tetragonal Ba2InO3Br [P4/nmm]; DFT (r2SCAN); energy of formation -2.5 eV per atom